| Compound | Space group | Functional | Unscreened plasma energy of the conduction electrons [eV] | Minimum principal-axis bare plasma energy ħω_p,min [eV] | Lowest plasmon frequency [eV] | Q$_{LSP}$ (−ε′/ε″) at 633 nm | Fraction of incident sunlight absorbed by an opaque specimen [%] | Visible light transmission (VLT) through a 10 nm film [%] |
|---|---|---|---|---|---|---|---|---|
| rhombohedral Fe$_{6}$Ga | R-3m, rhombohedral | DFT-r2SCAN | 5.45 | 5.07 | 16.36 | 0.18 | 38 | 26 |
| BaPt3In4 | P4/mmm | DFT-r2SCAN | 5.15 | 4.49 | 11.57 | 0.70 | 33 | 39 |